Calculated properties

Q: What does PBEsol on r²SCAN geometries give for Zn migration by the vacancy mechanism in Nb2N (space group P-31m) (on Nb's site, paired with a vacancy of Nb, rich limits set by the pure elements or spontaneous vacancies, ignoring other compounds) (remark: the same calculation in r2SCAN missed its lab check; diffusion in real samples may be far faster)?
A: The E<sub>a</sub> for diffusion, equilibrium c<sub>v</sub>, Nb-rich is 6.13 eV and the E<sub>a</sub> for diffusion, equilibrium c<sub>v</sub>, N-rich is 4.52 eV.

Task: estimate the r²SCAN result for Ni migration by the vacancy mechanism in NiSi2 (space group Fm-3m) (self-diffusion, rich limits set by the pure elements or spontaneous vacancies, ignoring other compounds) (remark: this method missed its lab check; diffusion in real samples may be far faster).
Answer: E<sub>a</sub> for diffusion, equilibrium c<sub>v</sub>, Ni-rich 5.25 eV and E<sub>a</sub> for diffusion, equilibrium c<sub>v</sub>, Si-rich 4.91 eV

Task: estimate the PBEsol on r²SCAN geometries result for Pt migration by the vacancy mechanism in TaN (space group P-6m2) (on N's site, paired with a vacancy of N, rich limits set by the pure elements or spontaneous vacancies, ignoring other compounds) (remark: the same calculation in r2SCAN missed its lab check; an upper bound; diffusion in real samples may be far faster).
Answer: E<sub>a</sub> for diffusion, equilibrium c<sub>v</sub>, Ta-rich 5.41 eV and E<sub>a</sub> for diffusion, equilibrium c<sub>v</sub>, N-rich 8.08 eV

Q: What does PBEsol on r²SCAN geometries give for vacancy-assisted niobium migration in dimolybdenum carbide (space group #60) (on Mo's site, paired with a vacancy of Mo, axes a < c < b, rich limits set by the pure elements or spontaneous vacancies, ignoring other compounds) (remark: the same calculation in r2SCAN missed its lab check; diffusion in real samples may be far faster)?
A: The E<sub>a</sub> for diffusion, equilibrium c<sub>v</sub>, Mo-rich is 5.64 eV and the E<sub>a</sub> for diffusion, equilibrium c<sub>v</sub>, C-rich is 5.34 eV.

Task: estimate the optB86b-vdW on r²SCAN geometries result for Pd migration by the vacancy mechanism in Ta2AlC (space group P63/mmc) (on Al's site, paired with a vacancy of Al) (remark: the same calculation in r2SCAN missed its lab check; diffusion in real samples may be far faster).
Answer: activation energy of diffusion with equilibrium vacancies, referenced to bulk Al 3.75 eV

Q: What does PBEsol on r²SCAN geometries give for vacancy-assisted vanadium migration in tantalum disilicide (space group #180) (on Ta's site, paired with a vacancy of Ta, rich limits set by the pure elements or spontaneous vacancies, ignoring other compounds) (remark: the same calculation in r2SCAN missed its lab check; an upper bound; diffusion in real samples may be far faster)?
A: The E<sub>a</sub> for diffusion, equilibrium c<sub>v</sub>, Ta-rich is 8.80 eV and the E<sub>a</sub> for diffusion, equilibrium c<sub>v</sub>, Si-rich is 7.06 eV.

Task: estimate the optB86b-vdW on r²SCAN geometries result for vacancy-assisted tantalum migration in zirconium disilicide (space group #63) (on Zr's site, paired with a vacancy of Zr, axes c < a < b, rich limits set by the pure elements or spontaneous vacancies, ignoring other compounds) (remark: the same calculation in r2SCAN missed its lab check; diffusion in real samples may be far faster).
Answer: E<sub>a</sub> for diffusion, equilibrium c<sub>v</sub>, Zr-rich 8.44 eV and E<sub>a</sub> for diffusion, equilibrium c<sub>v</sub>, Si-rich 6.43 eV

Q: What does r²SCAN give for vacancy-assisted platinum migration in zirconium (space group #194) (on Zr's site, paired with a vacancy of Zr) (remark: this method missed its lab check on differences between solutes)?
A: The intrinsic diffusion activation energy (equilibrium vacancies) is 3.05 eV and the activation energy for diffusion with a frozen-in vacancy concentration is 0.76 eV.

Task: estimate the optB86b-vdW on r²SCAN geometries result for vacancy-assisted calcium migration in molybdenum mononitride (space group #62) (on Mo's site, paired with a vacancy of Mo, axes b < c < a, rich limits set by the pure elements or spontaneous vacancies, ignoring other compounds) (remark: the same calculation in r2SCAN missed its lab check; the perfect host can distort, which makes this less sure; a structure wasn't relaxed in its final electronic state; diffusion in real samples may be far faster).
Answer: E<sub>a</sub> for diffusion, equilibrium c<sub>v</sub>, Mo-rich 3.74 eV and E<sub>a</sub> for diffusion, equilibrium c<sub>v</sub>, N-rich 2.67 eV

Q: What does RPBE on r²SCAN geometries give for vacancy-assisted chromium migration in molybdenum monocarbide (space group #187) (on Mo's site, paired with a vacancy of Mo, rich limits set by the pure elements or spontaneous vacancies, ignoring other compounds) (remark: the same calculation in r2SCAN missed its lab check; diffusion in real samples may be far faster)?
A: The E<sub>a</sub> for diffusion, equilibrium c<sub>v</sub>, Mo-rich is 8.48 eV and the E<sub>a</sub> for diffusion, equilibrium c<sub>v</sub>, C-rich is 8.11 eV.

Q: What does PBEsol on r²SCAN geometries give for vacancy-assisted tungsten migration in rhodium aluminide (space group #221) (on Rh's site, paired with a vacancy of Rh, rich limits set by the pure elements or spontaneous vacancies, ignoring other compounds) (remark: the same calculation in r2SCAN missed its lab check; diffusion in real samples may be far faster)?
A: The E<sub>a</sub> for diffusion, equilibrium c<sub>v</sub>, Rh-rich is 5.64 eV and the E<sub>a</sub> for diffusion, equilibrium c<sub>v</sub>, Al-rich is 3.71 eV.

Q: What does r²SCAN give for Sc migration by the vacancy mechanism in WSi2 (space group I4/mmm) (on W's site, paired with a vacancy of W, rich limits set by the pure elements or spontaneous vacancies, ignoring other compounds) (remark: this method missed its lab check; may not be converged with the cell's size; an upper bound; diffusion in real samples may be far faster)?
A: The E<sub>a</sub> for diffusion, equilibrium c<sub>v</sub>, W-rich is 9.99 eV and the E<sub>a</sub> for diffusion, equilibrium c<sub>v</sub>, Si-rich is 9.05 eV.

Task: estimate the PBEsol on r²SCAN geometries result for Rh migration by the vacancy mechanism in TiSi2 (space group Cmcm) (on Ti's site, paired with a vacancy of Ti, axes a < c < b, rich limits set by the pure elements or spontaneous vacancies, ignoring other compounds) (remark: the same calculation in r2SCAN missed its lab check; diffusion in real samples may be far faster).
Answer: E<sub>a</sub> for diffusion, equilibrium c<sub>v</sub>, Ti-rich 7.11 eV and E<sub>a</sub> for diffusion, equilibrium c<sub>v</sub>, Si-rich 5.10 eV

Task: estimate the PBEsol on r²SCAN geometries result for vacancy-assisted nickel migration in iridium monosilicide (space group #62) (on Ir's site, paired with a vacancy of Ir, axes b < a < c, rich limits set by the pure elements or spontaneous vacancies, ignoring other compounds) (remark: the same calculation in r2SCAN missed its lab check; an upper bound; diffusion in real samples may be far faster).
Answer: E<sub>a</sub> for diffusion, equilibrium c<sub>v</sub>, Ir-rich 4.83 eV and E<sub>a</sub> for diffusion, equilibrium c<sub>v</sub>, Si-rich 3.38 eV

Task: estimate the optB86b-vdW on r²SCAN geometries result for vacancy-assisted rhenium migration in molybdenum phosphide (space group #187) (on Mo's site, paired with a vacancy of Mo, rich limits set by the pure elements or spontaneous vacancies, ignoring other compounds) (remark: the same calculation in r2SCAN missed its lab check; diffusion in real samples may be far faster).
Answer: E<sub>a</sub> for diffusion, equilibrium c<sub>v</sub>, Mo-rich 6.07 eV and E<sub>a</sub> for diffusion, equilibrium c<sub>v</sub>, P-rich 4.69 eV

Task: estimate the RPBE on r²SCAN geometries result for vacancy-assisted iron migration in niobium nitride (space group #187) (on Nb's site, paired with a vacancy of Nb, rich limits set by the pure elements or spontaneous vacancies, ignoring other compounds) (remark: the same calculation in r2SCAN missed its lab check; diffusion in real samples may be far faster).
Answer: E<sub>a</sub> for diffusion, equilibrium c<sub>v</sub>, Nb-rich 5.24 eV and E<sub>a</sub> for diffusion, equilibrium c<sub>v</sub>, N-rich 3.33 eV

Q: What does r²SCAN give for Ge migration by the vacancy mechanism in W (space group Pm-3n) (on W's site, paired with a vacancy of W) (remark: this method missed its lab check on differences between solutes)?
A: The intrinsic diffusion activation energy (equilibrium vacancies) is 6.28 eV and the activation energy for diffusion with a frozen-in vacancy concentration is 2.52 eV.

Task: estimate the PBEsol on r²SCAN geometries result for Cd migration by the vacancy mechanism in WC (space group P-6m2) (on W's site, paired with a vacancy of W, rich limits set by the pure elements or spontaneous vacancies, ignoring other compounds) (remark: the same calculation in r2SCAN missed its lab check; diffusion in real samples may be far faster).
Answer: E<sub>a</sub> for diffusion, equilibrium c<sub>v</sub>, W-rich 9.99 eV and E<sub>a</sub> for diffusion, equilibrium c<sub>v</sub>, C-rich 9.50 eV

Task: estimate the optB86b-vdW on r²SCAN geometries result for Bi migration by the vacancy mechanism in Ta (space group Im-3m) (on Ta's site, paired with a vacancy of Ta) (remark: the same calculation in r2SCAN missed its lab check on differences between solutes).
Answer: intrinsic diffusion activation energy (equilibrium vacancies) 3.61 eV and activation energy for diffusion with a frozen-in vacancy concentration 0.43 eV

Q: What does RPBE on r²SCAN geometries give for the antimony–vacancy pair moving on the nitrogen sublattice in TiTaN<sub>2</sub> (space group #141) (an ordered alloy) (remark: the same calculation in r2SCAN missed its lab check; diffusion in real samples may be far faster)?
A: The activation energy for diffusion including the vacancy formation energy relative to N<sub>2</sub> is 3.25 eV.

Task: estimate the RPBE on r²SCAN geometries result for vacancy-assisted niobium migration in purple plague (space group #225) (on Al's site, paired with a vacancy of Al, rich limits set by the pure elements or spontaneous vacancies, ignoring other compounds) (remark: the same calculation in r2SCAN missed its lab check; diffusion in real samples may be far faster).
Answer: E<sub>a</sub> for diffusion, equilibrium c<sub>v</sub>, Au-rich 1.74 eV and E<sub>a</sub> for diffusion, equilibrium c<sub>v</sub>, Al-rich 2.37 eV

Q: What does RPBE on r²SCAN geometries give for vacancy-assisted molybdenum migration in niobium disilicide (space group #180) (on Nb's site, paired with a vacancy of Nb, rich limits set by the pure elements or spontaneous vacancies, ignoring other compounds) (remark: the same calculation in r2SCAN missed its lab check; an upper bound; diffusion in real samples may be far faster)?
A: The E<sub>a</sub> for diffusion, equilibrium c<sub>v</sub>, Nb-rich is 8.29 eV and the E<sub>a</sub> for diffusion, equilibrium c<sub>v</sub>, Si-rich is 6.71 eV.

Task: estimate the PBEsol on r²SCAN geometries result for Bi migration by the vacancy mechanism in Ti2N (space group P42/mnm) (on Ti's site, paired with a vacancy of Ti, rich limits set by the pure elements or spontaneous vacancies, ignoring other compounds) (remark: the same calculation in r2SCAN missed its lab check; diffusion in real samples may be far faster).
Answer: E<sub>a</sub> for diffusion, equilibrium c<sub>v</sub>, Ti-rich 4.34 eV and E<sub>a</sub> for diffusion, equilibrium c<sub>v</sub>, N-rich 2.14 eV

Task: estimate the PBEsol on r²SCAN geometries result for vacancy-assisted vanadium migration in Ti<sub>2</sub>AlN (space group #194) (on Al's site, paired with a vacancy of Al) (remark: the same calculation in r2SCAN missed its lab check; an upper bound; diffusion in real samples may be far faster).
Answer: activation energy of diffusion with equilibrium vacancies, referenced to bulk Al 4.10 eV